Calculated properties

crystal  case  functional  remark  result
Ga2O3 in the amorphous state  one triplet O2 molecule, site of lowest insertion energy in one supercell, nearest atom of the unperturbed glass 0.79 Å from its center, tightest contact O–O 2.45 Å, thermal motion neglected  r2SCAN+rVV10  a learned potential made the glass; bonds of the glass change; the search can miss sites where the gas takes an electron or reacts  total Bader charge of the molecule -0.12 e; fraction of the free-molecule spin retained on the molecule 0.95; length of the intramolecular bond (r_intra) 1.228 Å; Δr_max of the host atoms 1.82 Å; deformation energy of the glass 0.26 eV
La2Si2O7 in the amorphous state  one triplet O2 molecule, at one cell's bottleneck, in a ring of 4 La and 4 O atoms, centred 1.38 Å from the nearest atom of the undisturbed glass, closest contact O to O 2.40 Å, at the transition state  r2SCAN+rVV10  a learned potential made the glass; bonds of the glass change; the search can miss sites where the gas takes an electron or reacts  total Bader charge of the molecule -0.23 e; fraction of the free-molecule spin retained on the molecule 0.88; length of the intramolecular bond (r_intra) 1.250 Å; Δr_max of the host atoms 1.23 Å; deformation energy of the glass 1.18 eV
silicon-rich hydrogenated amorphous silicon nitride (SiN:H) with 13% H (modelled as Si52N56H16)  one H2 molecule, at one cell's bottleneck, in a ring of 7 Si and 6 N atoms, centred 1.87 Å from the nearest atom of the undisturbed glass, closest contact H to Si 1.97 Å, at the transition state  r2SCAN+rVV10  the glass is a bond-switching model  total Bader charge of the molecule -0.05 e; length of the intramolecular bond (r_intra) 0.751 Å; Δr_max of the host atoms 0.33 Å; deformation energy of the glass 0.31 eV
GeO2 in the amorphous state  one triplet O2 molecule, site of lowest insertion energy in one supercell, nearest atom of the unperturbed glass 3.22 Å from its center, tightest contact O–O 3.14 Å, thermal motion neglected  r2SCAN+rVV10  a learned potential made the glass; the search can miss sites where the gas takes an electron or reacts  total Bader charge of the molecule -0.01 e; fraction of the free-molecule spin retained on the molecule 0.99; length of the intramolecular bond (r_intra) 1.224 Å; Δr_max of the host atoms 0.05 Å; deformation energy of the glass 0.00 eV
CaMgSi2O6 in the amorphous state  one triplet O2 molecule, at one cell's bottleneck, in a ring of 2 Ca, 1 Mg, 4 Si and 7 O atoms, centred 2.2 Å from the nearest atom of the undisturbed glass, closest contact O to O 2.40 Å, at the transition state  r2SCAN+rVV10  a learned potential made the glass; bonds of the glass change; the search can miss sites where the gas takes an electron or reacts  total Bader charge of the molecule -0.11 e; fraction of the free-molecule spin retained on the molecule 0.95; length of the intramolecular bond (r_intra) 1.237 Å; Δr_max of the host atoms 2.03 Å; deformation energy of the glass 0.75 eV; residual deformation energy of the host after guest removal 0.35 eV
a-SiO2 (normal density, bond-switching model)  one NO molecule, at rest in the deepest energy well of a single cell, centered 2.8 Å from the closest atom of the undisturbed matrix, with a closest contact of 2.82 Å between N and O  r2SCAN+rVV10  the glass is a bond-switching model; the search can miss sites where the gas takes an electron or reacts  total Bader charge of the molecule -0.01 e; fraction of the free-molecule spin retained on the molecule 0.99; length of the intramolecular bond (r_intra) 1.165 Å; Δr_max of the host atoms 0.06 Å; deformation energy of the glass 0.01 eV
amorphous SiOₓ with x = 1.75 (modelled as Si40O70)  one NH3 molecule, at one cell's lowest site, centred 2.49 Å from the nearest atom of the undisturbed glass, closest contact H to O 2.21 Å, at rest  r2SCAN+rVV10  the glass is a bond-switching model  total Bader charge of the molecule 0.04 e; maximum intramolecular bond distance 1.023 Å; Δr_max of the host atoms 0.17 Å; deformation energy of the glass 0.30 eV